- GeSr4Te2 (#122): r2SCAN+rVV10 volume 34 Å³/atom